Relaxed structures from a DFT study of As on Se's site in MgZnSe2 (P-4m2)

They can include metastable forms and reference structures, such as a clean host or a free molecule. Learned potentials proposed many of the starting structures, and made any amorphous part.

A periodic cell (AsMg24Se47Zn24, charge +1), relaxed in r2SCAN+rVV10:
96
Lattice="0 8.1612 11.6317 8.1612 -12.2419 0 8.1612 12.2419 0" pbc="T T T"
Mg 8.154 -4.19 0.049
Mg 4.098 -4.064 0.034
Mg 12.212 -4.06 0.033
Mg 8.163 -0.051 0.015
Mg 4.107 0.01 0.014
Mg 12.213 0.013 0.011
Mg 4.079 4.05 0.023
Mg 12.239 4.046 0.018
Mg 8.163 4.067 0.012
Se 8.153 -6.338 1.5
Se 8.159 -2.107 1.532
Se 4.075 -2.014 1.55
Se 12.245 -2.011 1.546
Se 8.16 2.018 1.514
Se 4.069 6.115 1.512
Se 12.243 6.11 1.512
Se 8.153 6.174 1.495
Se 4.088 2.023 1.556
Se 12.241 2.022 1.555
As 8.159 -10.788 1.738
Se 8.158 11.111 1.706
Zn 6.112 -6.174 2.898
Zn 10.19 -6.176 2.893
Zn 6.13 -2.052 2.928
Zn 10.19 -2.053 2.922
Zn 6.139 2.041 2.909
Zn 10.188 2.041 2.901
Zn 10.211 6.145 2.886
Zn 6.098 6.152 2.887
Zn 2.064 1.933 2.962
Zn 14.261 1.939 2.973
Zn 6.039 10.397 3.002
Zn 10.278 10.393 3.004
Se 6.165 8.241 4.2
Se 10.142 8.236 4.201
Se 6.109 -4.121 4.267
Se 10.201 -4.123 4.26
Se 6.143 -0.002 4.293
Se 10.182 -0.003 4.288
Se 2.032 4.028 4.269
Se 14.281 4.031 4.278
Se 6.139 4.103 4.261
Se 10.176 4.098 4.264
Se 2.123 0.04 4.515
Se 14.201 0.038 4.516
Mg 4.115 8.161 5.741
Mg 12.191 8.161 5.744
Mg 8.157 -4.094 5.777
Mg 8.164 -0.001 5.821
Mg 4.093 4.041 5.775
Mg 12.219 4.036 5.784
Mg 8.156 4.073 5.821
Mg 8.151 8.179 5.806
Mg 8.157 16.284 5.793
Mg 4.196 0.018 5.92
Mg 12.126 0.015 5.923
Mg 8.162 12.255 5.925
Se 8.156 -6.141 7.289
Se 8.163 -2.063 7.318
Se 4.133 6.104 7.258
Se 8.155 6.126 7.323
Se 12.181 6.104 7.263
Se 4.12 10.162 7.319
Se 12.21 10.166 7.319
Se 8.161 2.03 7.364
Se 4.113 2.068 7.4
Se 12.202 2.069 7.407
Se 8.166 10.18 7.377
Se 8.159 14.316 7.41
Zn 6.086 -2.05 8.643
Zn 10.242 -2.047 8.64
Zn 2.079 6.103 8.583
Zn 14.235 6.1 8.585
Zn 6.125 6.108 8.716
Zn 10.185 6.107 8.716
Zn 10.199 10.185 8.748
Zn 6.095 14.273 8.75
Zn 10.223 14.276 8.749
Zn 6.148 2.04 8.771
Zn 10.169 2.037 8.783
Zn 6.134 10.184 8.751
Se 2.181 8.131 9.964
Se 14.137 8.126 9.962
Se 6.11 -0.068 10.106
Se 10.205 -0.068 10.112
Se 2.09 4.139 10.085
Se 6.134 4.08 10.136
Se 10.178 4.083 10.139
Se 14.218 4.137 10.088
Se 6.132 8.138 10.113
Se 10.192 8.137 10.111
Se 6.117 12.236 10.127
Se 10.207 12.236 10.12
Mg 8.157 -3.947 11.088
Mg 8.154 16.151 11.404
Mg 8.155 -0.221 11.575

A periodic cell (AsMg24Se47Zn24, charge +3), relaxed in r2SCAN+rVV10:
96
Lattice="0 8.1612 11.6317 8.1612 -12.2419 0 8.1612 12.2419 0" pbc="T T T"
Mg 4.066 -4.071 0.008
Mg 12.271 -4.091 0.005
Mg 12.331 4.073 0.047
Mg 8.169 8.336 0.021
Mg 4.062 4.062 0.061
As 8.189 -9.323 0.206
Mg 8.152 -3.702 0.179
Se 8.183 -5.853 1.493
Se 12.241 -2.053 1.524
Se 4.114 -2.047 1.539
Se 4.166 1.983 1.494
Se 12.222 1.995 1.488
Se 8.187 2.171 1.503
Se 4.11 6.12 1.512
Se 12.244 6.129 1.503
Se 8.176 6.244 1.495
Se 8.184 10.463 1.465
Se 8.176 -1.756 1.671
Zn 6.118 -6.015 2.817
Zn 10.239 -6.008 2.839
Zn 6.157 10.215 2.83
Zn 10.202 10.217 2.849
Zn 6.209 2.064 2.91
Zn 10.174 2.084 2.899
Zn 6.165 6.168 2.89
Zn 10.192 6.186 2.883
Zn 6.101 -1.999 2.978
Zn 10.257 -1.99 2.964
Zn 2.552 2.065 3.223
Zn 13.831 2.053 3.225
Se 2.015 4.146 4.224
Se 14.366 4.146 4.207
Se 6.115 -4.067 4.298
Se 10.239 -4.046 4.3
Se 2.045 0.01 4.3
Se 6.123 0.06 4.325
Se 10.248 0.075 4.311
Se 6.116 4.108 4.263
Se 10.244 4.125 4.258
Se 6.153 8.212 4.256
Se 10.205 8.212 4.267
Se 6.161 12.235 4.299
Mg 8.178 4.12 5.723
Mg 12.307 4.163 5.735
Mg 8.175 -4.119 5.776
Mg 8.191 -0.065 5.769
Mg 4.1 -0.017 5.834
Mg 12.261 -0.02 5.829
Mg 4.07 4.143 5.768
Mg 4.129 8.182 5.803
Mg 8.175 8.182 5.797
Mg 12.23 8.18 5.812
Mg 8.183 16.279 5.824
Mg 8.184 12.26 5.864
Se 8.171 -6.152 7.297
Se 8.187 -2.078 7.302
Se 8.184 2.023 7.325
Se 4.038 2.069 7.323
Se 12.357 2.09 7.286
Se 4.124 6.126 7.324
Se 8.169 6.107 7.311
Se 12.219 6.119 7.33
Se 4.115 10.214 7.357
Se 8.183 10.205 7.352
Se 12.253 10.216 7.359
Se 8.189 14.28 7.381
Zn 10.307 2.534 8.338
Zn 6.076 2.491 8.421
Zn 6.153 -2.188 8.637
Zn 10.223 -2.239 8.634
Zn 2.056 6.041 8.651
Zn 14.287 6.062 8.656
Zn 6.153 6.193 8.693
Zn 10.181 6.178 8.689
Zn 6.157 10.218 8.737
Zn 10.21 10.202 8.735
Zn 6.191 14.3 8.806
Zn 10.189 14.279 8.809
Se 2.11 8.044 10.046
Se 14.241 8.077 10.035
Se 2.046 4.085 10.117
Se 14.293 4.103 10.118
Se 6.154 8.178 10.104
Se 10.201 8.157 10.103
Se 10.293 12.229 10.135
Se 6.081 12.251 10.129
Se 6.192 4.114 10.163
Se 10.13 4.055 10.168
Se 9.995 -0.368 10.329
Se 6.413 -0.297 10.318
Mg 8.279 1.534 10.719
Mg 8.173 -3.88 11.398
Mg 4.11 8.091 11.6
Mg 12.248 8.095 11.598
Mg 8.177 8.303 11.627
Mg 8.185 12.366 11.606

A periodic cell (AsMg24Se47Zn24, net moment 1 μB), relaxed in r2SCAN+rVV10:
96
Lattice="0 8.1612 11.6317 8.1612 -12.2419 0 8.1612 12.2419 0" pbc="T T T"
Mg 4.078 -4.074 0.003
Mg 8.158 -4.146 0.025
Mg 12.24 -4.079 0.003
Mg 4.079 0.022 0.025
Mg 8.153 -0.012 0.02
Mg 12.23 0.016 0.015
Mg 4.086 4.067 0.021
Mg 8.162 4.098 0.012
Mg 12.236 4.066 0.009
Mg 8.157 8.235 0.019
Se 8.159 -6.242 1.52
Se 8.16 -2.08 1.529
Se 4.076 -2.034 1.528
Se 12.244 -2.037 1.524
Se 8.161 2.045 1.529
Se 12.238 2.045 1.544
Se 4.077 6.122 1.524
Se 12.243 6.12 1.517
Se 8.158 6.165 1.519
Se 8.159 10.324 1.523
Se 4.093 2.045 1.555
As 8.163 -10.201 1.653
Zn 6.114 -6.151 2.907
Zn 10.203 -6.151 2.91
Zn 6.117 -2.038 2.909
Zn 10.204 -2.039 2.907
Zn 2.033 2.048 2.93
Zn 6.132 2.045 2.917
Zn 10.2 2.04 2.904
Zn 14.292 2.039 2.928
Zn 6.12 6.126 2.904
Zn 10.201 6.124 2.897
Zn 6.117 10.238 2.914
Zn 10.202 10.24 2.916
Se 6.122 -4.093 4.269
Se 10.193 -4.093 4.27
Se 2.052 0.005 4.327
Se 6.129 0.001 4.298
Se 10.201 0.002 4.291
Se 14.268 -0.001 4.329
Se 2.055 4.09 4.328
Se 6.129 4.09 4.294
Se 10.191 4.084 4.282
Se 14.26 4.084 4.32
Se 6.131 8.176 4.269
Se 10.185 8.173 4.264
Mg 8.157 -4.092 5.804
Mg 4.092 0.011 5.829
Mg 8.166 0.002 5.817
Mg 12.23 0.008 5.83
Mg 4.095 4.093 5.828
Mg 8.163 4.095 5.82
Mg 12.216 4.082 5.822
Mg 16.316 4.077 5.818
Mg 12.23 8.15 5.792
Mg 4.084 8.154 5.795
Mg 8.159 8.169 5.816
Mg 8.16 12.248 5.828
Se 8.157 -6.122 7.347
Se 8.162 -2.048 7.335
Se 8.164 2.047 7.342
Se 12.215 6.119 7.345
Se 4.099 10.192 7.323
Se 12.22 10.192 7.318
Se 4.074 2.056 7.352
Se 12.247 2.051 7.355
Se 4.097 6.13 7.353
Se 8.157 6.129 7.353
Se 8.159 10.202 7.35
Se 8.159 14.288 7.356
Zn 6.098 -2.047 8.684
Zn 10.222 -2.044 8.69
Zn 10.206 2.047 8.721
Zn 6.118 2.051 8.713
Zn 2.045 6.118 8.715
Zn 6.127 6.128 8.75
Zn 10.187 6.124 8.748
Zn 14.267 6.11 8.707
Zn 6.123 10.2 8.732
Zn 10.197 10.2 8.729
Zn 6.127 14.28 8.743
Zn 10.194 14.286 8.74
Se 6.092 -0.011 10.073
Se 10.234 -0.01 10.079
Se 2.034 4.094 10.114
Se 6.127 4.072 10.116
Se 10.192 4.072 10.118
Se 14.283 4.091 10.112
Se 2.069 8.171 10.083
Se 6.116 8.169 10.126
Se 10.19 8.166 10.123
Se 14.246 8.165 10.077
Se 6.12 12.238 10.118
Se 10.199 12.24 10.111
Mg 8.152 -3.999 11.517
Mg 8.16 -0.081 11.514

A periodic cell (AsMg24Se47Zn24, charge +2, net moment 1 μB), relaxed in r2SCAN+rVV10 with forces of up to 0.13 eV/Å left:
96
Lattice="0 8.1612 11.6317 8.1612 -12.2419 0 8.1612 12.2419 0" pbc="T T T"
Mg 4.049 -4.091 0.017
Mg 12.263 -4.095 0.016
Mg 8.22 -4.02 0.036
Mg 12.169 -0.073 0.029
Mg 8.158 0.004 0.02
Mg 8.208 4.094 0.016
Mg 8.163 8.18 0.041
Mg 12.124 4.002 0.195
As 7.355 -10.123 0.921
Se 4.119 -2.054 1.532
Se 4.095 2.022 1.473
Se 8.087 2.046 1.53
Se 4.119 6.107 1.538
Se 8.179 6.131 1.544
Se 12.241 6.124 1.547
Se 8.187 10.266 1.534
Se 8.182 -6.067 1.583
Se 12.234 -2.081 1.563
Se 8.178 -2.015 1.567
Se 11.96 1.922 1.598
Zn 6.088 -6.106 2.942
Zn 10.262 -6.08 2.901
Zn 6.141 -2.05 2.934
Zn 10.21 -2.06 2.95
Zn 6.109 2.04 2.932
Zn 14.022 2.1 2.878
Zn 6.154 6.123 2.934
Zn 10.198 6.134 2.943
Zn 6.123 10.218 2.901
Zn 10.241 10.174 2.883
Zn 10.004 1.98 3.025
Zn 2.52 2.016 3.233
Se 14.302 0.056 4.226
Se 6.136 -4.078 4.313
Se 10.222 -4.098 4.327
Se 2.051 -0.034 4.333
Se 6.093 -0.001 4.305
Se 1.99 4.085 4.272
Se 6.09 4.071 4.309
Se 10.164 4.077 4.299
Se 14.252 4.085 4.279
Se 6.161 8.178 4.276
Se 10.234 8.18 4.312
Se 10.144 -0.054 4.376
Mg 8.175 -4.114 5.83
Mg 12.262 0.007 5.777
Mg 16.271 4.033 5.826
Mg 4.046 4.102 5.815
Mg 8.148 4.079 5.814
Mg 12.209 4.085 5.795
Mg 4.13 8.148 5.8
Mg 8.182 8.152 5.817
Mg 8.124 12.246 5.823
Mg 4.114 -0.057 5.881
Mg 8.095 -0.05 5.861
Mg 12.264 8.179 5.852
Se 8.155 -6.167 7.333
Se 12.306 2.044 7.305
Se 4.104 6.113 7.34
Se 8.158 6.107 7.342
Se 12.223 6.103 7.325
Se 4.144 10.203 7.29
Se 8.203 10.201 7.327
Se 8.163 -2.085 7.392
Se 4.065 2.031 7.358
Se 8.195 2.019 7.374
Se 12.302 10.193 7.447
Se 8.189 14.26 7.356
Zn 6.144 2.538 8.435
Zn 10.274 -2.08 8.643
Zn 10.315 2.105 8.696
Zn 14.258 5.933 8.673
Zn 2.051 6.082 8.682
Zn 10.198 6.122 8.714
Zn 6.137 6.178 8.726
Zn 6.159 10.192 8.695
Zn 6.15 14.226 8.739
Zn 6.181 -2.367 8.759
Zn 10.202 10.186 8.751
Zn 10.18 14.299 8.779
Se 10.38 -0.004 9.995
Se 2.125 8.141 10.031
Se 2.029 4.096 10.124
Se 10.226 4.087 10.114
Se 14.216 7.895 10.128
Se 10.175 8.142 10.104
Se 6.142 8.182 10.105
Se 6.192 12.199 10.1
Se 10.263 12.241 10.116
Se 6.138 16.228 10.133
Se 6.141 4.142 10.173
Se 6.266 -0.719 10.735
Mg 0.06 8.025 11.423
Mg 8.448 0.378 11.451
Mg 4.109 8.106 11.615
Mg 4.177 12.264 11.626

A periodic cell (AsMg24Se47Zn24, charge +4, net moment 1 μB), relaxed in r2SCAN+rVV10:
96
Lattice="0 8.1612 11.6317 8.1612 -12.2419 0 8.1612 12.2419 0" pbc="T T T"
Mg 4.068 -4.064 0.012
Mg 12.27 -4.072 0.013
Mg 4.067 4.094 0.045
Mg 12.283 4.1 0.049
Mg 8.163 8.264 0.043
Mg 8.169 -3.801 0.272
Se 8.177 -6.129 1.324
Se 4.113 -2.034 1.534
Se 12.224 -2.039 1.535
Se 4.139 2.021 1.482
Se 12.208 2.023 1.48
Se 8.175 2.143 1.496
Se 4.112 6.135 1.503
Se 12.235 6.143 1.504
Se 8.175 6.198 1.517
Se 8.173 10.359 1.539
Se 8.168 -1.806 1.674
Zn 6.146 -6.037 2.761
Zn 10.203 -6.044 2.765
Zn 6.19 2.08 2.892
Zn 10.157 2.092 2.894
Zn 6.156 6.166 2.901
Zn 10.193 6.182 2.904
Zn 6.108 10.203 2.875
Zn 10.241 10.205 2.875
Zn 6.092 -1.992 2.986
Zn 10.245 -1.985 2.991
Zn 2.55 2.066 3.234
Zn 13.796 2.055 3.229
Se 1.98 4.154 4.201
Se 14.38 4.152 4.18
Se 6.124 -4.093 4.255
Se 10.211 -4.087 4.251
Se 2.033 0.007 4.293
Se 6.115 0.076 4.316
Se 10.236 0.085 4.314
Se 6.103 4.108 4.272
Se 10.246 4.119 4.271
Se 6.131 8.2 4.277
Se 10.211 8.204 4.284
Se 6.153 12.246 4.297
Mg 4.029 4.196 5.738
Mg 8.173 4.154 5.717
Mg 12.334 4.212 5.709
Mg 8.17 -4.116 5.753
Mg 4.091 -0.004 5.821
Mg 8.176 -0.026 5.77
Mg 12.255 -0.008 5.821
Mg 4.088 8.178 5.794
Mg 8.168 8.204 5.795
Mg 12.248 8.187 5.798
Mg 8.171 16.316 5.835
Mg 8.175 12.281 5.862
Se 12.392 2.127 7.244
Se 8.167 -6.113 7.324
Se 8.168 -2.058 7.281
Se 3.974 2.108 7.276
Se 8.167 6.129 7.312
Se 12.224 6.144 7.343
Se 4.093 10.225 7.347
Se 8.175 10.226 7.346
Se 8.178 2.059 7.377
Se 4.107 6.143 7.354
Se 12.249 10.23 7.352
Se 8.178 14.308 7.374
Zn 5.988 2.64 8.315
Zn 10.377 2.672 8.266
Zn 6.145 -2.159 8.611
Zn 10.194 -2.183 8.597
Zn 2.045 6.085 8.686
Zn 14.28 6.096 8.673
Zn 6.159 6.22 8.694
Zn 10.17 6.226 8.687
Zn 6.15 10.236 8.718
Zn 10.199 10.231 8.73
Zn 6.193 14.332 8.807
Zn 10.159 14.325 8.81
Se 2.042 4.12 10.135
Se 14.291 4.131 10.127
Se 2.103 8.137 10.072
Se 14.225 8.146 10.065
Se 6.144 8.197 10.101
Se 10.194 8.19 10.104
Se 6.068 12.268 10.107
Se 10.276 12.263 10.118
Se 9.965 -0.195 10.249
Se 6.22 4.113 10.177
Se 10.12 4.093 10.166
Se 6.388 -0.179 10.254
Mg 8.214 1.835 10.284
Mg 8.161 -4.19 11.394
As 8.179 -1.064 11.617
Mg 4.122 8.12 11.619
Mg 12.214 8.114 11.623
Mg 8.166 8.264 11.628
Mg 8.168 12.34 11.6

A periodic cell (AsMg12Se23Zn12, charge +1), relaxed in r2SCAN+rVV10:
48
Lattice="-4.0806 -8.1612 -5.8158 4.0806 -8.1612 5.8158 -8.1612 4.0806 5.8158" pbc="T T T"
As -4.072 -6.136 -4.071
Zn -6.164 -6.106 -2.876
Se -2.115 -12.249 -1.618
Se -6.144 -8.155 -1.487
Se -1.993 -8.171 -1.451
Se -6.158 -4.075 -1.473
Se -2.011 -4.057 -1.45
Mg -8.181 -8.148 0.033
Mg -4.081 -8.145 0.003
Mg -4.094 -4.07 0.022
Mg -8.192 -4.063 0.058
Mg 0.032 -3.971 0.056
Se -0.003 -10.484 1.536
Se -4.049 -10.211 1.481
Se -4.082 -6.116 1.522
Se -0.025 -6.122 1.475
Se -4.094 -2.031 1.543
Se -0.005 -1.762 1.542
Se -8.155 -6.113 1.551
Se -8.135 -2.031 1.576
Zn -6.081 -10.205 2.847
Zn -2.061 -10.244 2.915
Zn -10.187 -6.055 2.906
Zn -6.104 -6.103 2.91
Zn -2.044 -6.126 2.889
Zn -2.064 -1.997 2.908
Zn -10.149 -2.029 2.973
Zn -6.112 -2.04 2.963
Se -6.068 -12.229 4.242
Se -6.053 -8.183 4.247
Se 1.958 -8.178 4.199
Se -2.019 -4.066 4.246
Se -2.025 -8.181 4.255
Se -6.11 -4.098 4.327
Se -6.126 0.022 4.325
Mg -8.173 -8.291 5.567
Mg -4.049 -8.188 5.825
Mg -0.016 -8.168 5.825
Mg -4.045 -4.081 5.801
Mg -0.012 -4.1 5.81
Mg -8.115 -4.193 5.873
Se -4.07 -6.128 7.32
Se -0.011 -6.127 7.338
Se -4.068 -2.048 7.329
Zn -6.147 -2.055 8.637
Zn -6.091 -6.19 8.699
Zn -2.044 -6.141 8.712
Mg -4.1 -3.942 11.387

A periodic cell (AsMg12Se23Zn12, charge +1), relaxed in r2SCAN+rVV10 with forces of up to 0.11 eV/Å left:
48
Lattice="-4.0806 -8.1612 -5.8158 4.0806 -8.1612 5.8158 -8.1612 4.0806 5.8158" pbc="T T T"
Zn -6.19 -6.035 -2.876
Zn -2.017 -6.066 -2.838
Se -2.14 -12.225 -1.646
Se -6.147 -8.109 -1.515
Se -2.019 -8.148 -1.473
Se -6.193 -4.032 -1.453
Se -2.016 -4.022 -1.424
Mg 0.018 -8.283 0.041
Mg -8.181 -8.115 0.012
Mg -4.098 -8.112 -0.007
Mg -4.115 -4.028 0.026
Mg -8.23 -4.024 0.065
Mg 0.028 -3.973 0.062
Se -0.013 -10.513 1.545
Se -4.06 -10.183 1.466
Se -8.171 -6.085 1.54
Se -4.095 -6.083 1.51
Se -0.038 -6.135 1.465
Se -4.12 -1.992 1.544
Se -0.026 -1.775 1.522
Se -8.165 -1.994 1.577
As -0.023 -14.149 1.737
Zn -6.092 -10.176 2.833
Zn -2.079 -10.22 2.912
Zn -6.117 -6.067 2.896
Zn -2.058 -6.099 2.879
Zn -10.209 -6.035 2.883
Zn -2.08 -1.965 2.898
Zn -6.14 -2.008 2.961
Se -6.101 -12.19 4.245
Se -2.039 -8.153 4.247
Se -6.058 -8.149 4.223
Se 1.955 -8.147 4.207
Se -2.039 -4.038 4.234
Se -6.132 -4.071 4.323
Se -6.139 0.053 4.32
Mg -8.189 -8.274 5.511
Mg -4.065 -8.159 5.816
Mg -0.032 -8.132 5.822
Mg -4.061 -4.056 5.792
Mg -0.027 -4.071 5.792
Se -4.088 -6.1 7.315
Se -0.036 -6.088 7.333
Se -4.077 -2.017 7.312
Zn -6.156 -2.041 8.621
Zn -6.095 -6.164 8.713
Zn -2.068 -6.104 8.715
Mg -4.115 -3.917 11.424

A periodic cell (AsMg12Se23Zn12, charge +1), relaxed in r2SCAN+rVV10:
48
Lattice="-4.0806 -8.1612 -5.8158 4.0806 -8.1612 5.8158 -8.1612 4.0806 5.8158" pbc="T T T"
As -4.036 -6.327 -4.083
Zn -6.121 -6.139 -2.879
Se -2.097 -12.245 -1.615
Se -6.121 -4.096 -1.494
Se -2.008 -4.069 -1.47
Se -6.146 -8.152 -1.447
Se -1.961 -8.178 -1.405
Mg -4.066 -8.145 0.024
Mg -8.16 -4.066 0.049
Mg -4.076 -4.073 0.028
Mg 0.024 -3.904 0.047
Mg -8.188 -8.144 0.058
Se 0.013 -10.446 1.524
Se -4.029 -10.216 1.485
Se -4.076 -6.114 1.539
Se -0.015 -6.06 1.464
Se -4.079 -2.029 1.548
Se -8.142 -6.104 1.566
Se -8.118 -2.036 1.573
Se 0.009 -1.634 1.571
Zn -6.062 -10.207 2.843
Zn -2.036 -10.251 2.911
Zn -6.095 -6.108 2.935
Zn -2.026 -6.119 2.888
Zn -10.163 -6.037 2.932
Zn -2.059 -1.97 2.93
Zn -10.122 -2.073 2.985
Zn -6.101 -2.039 2.97
Se -6.024 -12.244 4.216
Se -2.013 -8.181 4.248
Se 1.952 -8.188 4.164
Se -1.994 -4.055 4.242
Se -6.058 -8.2 4.263
Se -6.088 -4.092 4.337
Se -6.123 0.03 4.332
Mg -8.165 -8.268 5.61
Mg -4.034 -8.193 5.818
Mg -0.002 -8.178 5.813
Mg -4.016 -4.083 5.8
Mg 0.006 -4.104 5.812
Mg -8.078 -4.161 5.905
Se -4.041 -6.135 7.313
Se 0.031 -6.141 7.327
Se -4.054 -2.056 7.336
Zn -6.141 -2.049 8.627
Zn -6.074 -6.205 8.677
Zn -2.007 -6.153 8.693
Mg -4.08 -3.917 11.284

A periodic cell (AsMg12Se23Zn12, charge +2, net moment 1 μB), relaxed in r2SCAN+rVV10:
48
Lattice="-4.0806 -8.1612 -5.8158 4.0806 -8.1612 5.8158 -8.1612 4.0806 5.8158" pbc="T T T"
Zn -6.3 -5.997 -2.897
Se -2.143 -12.266 -1.718
Se -6.048 -8.087 -1.644
Se -2.069 -8.109 -1.644
Se -6.18 -4.07 -1.38
Se -1.885 -4.027 -1.299
Mg -8.067 -8.14 -0.089
Mg -4.059 -8.143 -0.058
Mg -4.048 -4.049 0.043
Mg -8.237 -4.068 0.111
Se -3.997 -10.224 1.408
Se -8.125 -6.158 1.511
Se 0.014 -6.224 1.518
Se -4.034 -6.132 1.468
Se -4.083 -2.01 1.532
Se 0.013 -1.941 1.525
Se -8.135 -1.997 1.561
Se 0.054 -10.987 1.738
As -0.004 -13.453 1.918
Zn -6.032 -10.214 2.765
Zn -10.163 -6.076 2.817
Zn -6.056 -6.119 2.812
Zn -2.05 -6.135 2.882
Zn -6.09 -2.017 2.924
Zn -2.057 -2.017 2.881
Zn -2.141 -10.301 2.964
Zn -10.093 -1.841 2.985
Se -6.054 -12.202 4.223
Se -5.95 -8.193 4.157
Se -1.981 -8.211 4.2
Se 1.977 -8.189 4.153
Se -6.054 -4.124 4.241
Se -2.031 -4.079 4.211
Se -6.076 0.018 4.297
Mg -8.144 -8.103 5.248
Mg -8.154 -3.845 5.523
Mg -0.012 -4.105 5.735
Mg -3.985 -8.181 5.787
Mg 0.004 -8.186 5.787
Mg -4.027 -4.097 5.78
Mg -7.986 -0.006 5.967
Se -4.046 -6.136 7.306
Se -0.038 -6.119 7.269
Se -4.003 -2.031 7.253
Zn -6.044 -2.087 8.575
Zn -2.024 -6.138 8.703
Zn -5.962 -6.256 8.778
Mg -4.092 -4.425 11.257

A periodic cell (AsMg12Se23Zn12, charge +2, net moment 1 μB), relaxed in r2SCAN+rVV10:
48
Lattice="-4.0806 -8.1612 -5.8158 4.0806 -8.1612 5.8158 -8.1612 4.0806 5.8158" pbc="T T T"
As -4.354 -6.728 -3.567
Zn -6.622 -5.753 -2.955
Zn -2.059 -6.313 -2.656
Se -5.726 -8.003 -1.932
Se -2.096 -12.362 -1.576
Se -2.043 -4.154 -1.48
Se -6.209 -3.964 -1.471
Se -1.877 -8.395 -1.402
Mg -3.942 -8.171 0.027
Mg -4.097 -4.087 0.006
Mg -8.266 -4.055 0.07
Se -4.144 -10.21 1.501
Se -8.109 -6.148 1.503
Se -4.08 -6.13 1.499
Se -0.008 -6.145 1.516
Se 0.083 -2.098 1.467
Se -4.139 -2.022 1.494
Se -0.052 -10.319 1.626
Se -8.297 -2.054 1.614
Zn -2.028 -2.124 2.698
Zn 2.022 -10.31 2.933
Zn -6.168 -10.223 2.877
Zn -2.151 -10.114 2.909
Zn -10.142 -6.228 2.886
Zn -6.077 -6.152 2.904
Zn -2.053 -6.102 2.887
Zn -6.181 -2.092 2.895
Se 1.95 -8.206 4.225
Se -2.07 -4.019 4.207
Se -6.063 -0.004 4.212
Se -6.198 -12.207 4.322
Se -6.112 -8.209 4.279
Se -2.128 -8.115 4.289
Se -6.118 -4.119 4.272
Mg -8.208 -7.842 5.547
Mg 3.945 -8.275 5.716
Mg -0.063 -4.022 5.733
Mg -0.071 -8.174 5.761
Mg -4.076 -4.099 5.761
Mg -8.091 -0.08 5.753
Mg -4.123 0.028 5.8
Mg -4.122 -8.191 5.878
Mg -8.033 -4.165 5.938
Se -0.258 -6.074 7.225
Se -4.17 -6.109 7.329
Se -4.06 -2.036 7.253
Zn -6.104 -2.118 8.623
Zn -2.203 -6.077 8.748

A periodic cell (AsMg12Se23Zn12, charge +4, net moment 1 μB), relaxed in HSE06 with forces of up to 0.28 eV/Å left:
48
Lattice="-4.0806 -8.1612 -5.8158 4.0806 -8.1612 5.8158 -8.1612 4.0806 5.8158" pbc="T T T"
Zn -6.615 -6.164 -2.557
Se -6.056 -4.107 -1.506
Se -2.033 -4.075 -1.474
Se -6.112 -8.194 -1.426
Se -1.765 -12.452 -1.291
Se -1.903 -8.268 -1.291
Mg -8.105 -4.159 -0.003
Mg 0.018 -3.923 0.05
Mg -4.012 -12.31 0.127
Mg -4.109 -8.244 0.098
Mg -4.045 -4.166 0.054
Mg 0.098 -8.02 0.496
Se -0.018 -10.402 1.401
Se -0.133 -1.793 1.496
Se -4.09 -10.262 1.582
Se -8.157 -6.219 1.634
Se -3.952 -6.199 1.58
Se -8.13 -2.174 1.563
Se -4.114 -2.166 1.607
Se 0.002 -5.873 1.693
Zn -10.312 -5.558 2.54
Zn -5.969 -5.768 2.665
Zn -6.138 -10.43 2.874
Zn -2.028 -10.237 2.873
Zn -6.109 -2.1 2.997
Zn -2.126 -2.055 3.001
Zn -1.988 -6.132 3.122
Zn -9.612 -2.072 3.402
Se 1.863 -8.293 4.212
Se -6.059 -12.393 4.313
Se -2.12 -8.255 4.321
Se -1.94 -4.059 4.389
Se -6.121 -0.079 4.37
Se -6.368 -8.415 4.476
Se -6.217 -4.191 4.464
Mg -8.161 -6.361 4.554
As -8.14 -9.237 5.836
Mg -0.09 -8.339 5.85
Mg -4.008 -4.201 5.842
Mg -4.127 -8.275 5.886
Mg -4.096 -0.158 5.88
Se -0.026 -6.258 7.313
Se -4.068 -6.23 7.333
Se -4.091 -2.177 7.368
Zn -6.128 -6.228 8.603
Zn -2.061 -6.277 8.72
Zn -6.09 -2.166 8.731
Mg -4.173 -4.098 11.297

A periodic cell (AsMg12Se23Zn12, charge +3), relaxed in HSE06 with forces of up to 0.20 eV/Å left:
48
Lattice="-4.0806 -8.1612 -5.8158 4.0806 -8.1612 5.8158 -8.1612 4.0806 5.8158" pbc="T T T"
Zn -6.603 -6.147 -2.581
Se -6.057 -4.086 -1.528
Se -2.046 -4.07 -1.502
Se -6.123 -8.183 -1.433
Se -1.929 -8.242 -1.329
Se -1.736 -12.598 -1.177
Mg -8.111 -4.2 -0.021
Mg -4.053 -4.182 0.043
Mg 0.003 -3.849 0.025
Mg -3.986 -12.321 0.12
Mg -4.11 -8.24 0.087
As 0.05 -13.457 0.24
Mg 0.088 -7.878 0.381
Se -0.039 -10.133 1.44
Se -0.119 -1.701 1.433
Se -8.108 -2.202 1.544
Se -4.104 -10.263 1.566
Se -8.172 -6.257 1.633
Se -3.986 -6.204 1.592
Se -4.086 -2.168 1.588
Se 0.007 -5.789 1.684
Zn -10.31 -5.572 2.539
Zn -6.019 -5.842 2.709
Zn -6.136 -10.444 2.904
Zn -2.044 -10.181 2.862
Zn 2.057 -6.253 2.947
Zn -6.084 -2.139 2.979
Zn -2.069 -2.04 2.96
Zn -1.984 -6.111 3.099
Zn -9.648 -2.059 3.339
Se 1.898 -8.318 4.216
Se -6.042 -12.459 4.282
Se -2.133 -8.219 4.336
Se -6.185 -4.2 4.449
Se -1.929 -4.037 4.382
Se -6.131 -0.118 4.357
Se -6.384 -8.535 4.541
Mg -8.18 -6.568 4.747
Mg -0.063 -8.344 5.815
Mg -3.996 -4.205 5.845
Mg -4.16 -8.294 5.872
Mg -4.107 -0.185 5.877
Se -4.075 -6.251 7.319
Se -0.031 -6.279 7.301
Se -4.095 -2.193 7.38
Zn -6.149 -6.201 8.58
Zn -2.063 -6.314 8.705
Mg -4.135 -3.839 11.287
